DFT results

compound & symmetry & functional & result \\
\hline
Cu$_2$Co$_9$O$_{11}$ & P$\bar{3}$m1 & r2SCAN+U & volume 10.2 Å³ per atom \\
Zr$_3$N$_3$ICl$_3$ & P$\bar{1}$ & r2SCAN+rVV10 & energy of formation -1.94 eV per atom \\
Cs$_2$ZrF$_6$ & P$\bar{3}$m1 & r²SCAN & density 4.42 g/cm³; energy above competing phases -37 meV/atom; cohesive energy 5.05 eV/atom \\
AgCu$_3$I$_4$ & P$\bar{4}$3m & HSE06 & calculated least direct gap 2.74 eV \\
ScNi$_5$ & P6/mmm & r²SCAN & bulk modulus 178 GPa \\
MnPdAs & F$\bar{4}$3m & r²SCAN & density 7.39 g/cm³; energy above competing phases 52 meV/atom; cohesive energy 3.80 eV/atom; states at Fermi level 0.33 per eV per atom \\
HgB$_2$S$_4$ & I$\bar{4}$ & r²SCAN & density 4.81 g/cm³; energy above competing phases 57 meV/atom; cohesive energy 3.89 eV/atom \\
Li$_5$Mn$_4$O$_{10}$ & P1 & r2SCAN+U & calculated band gap 0.92 eV \\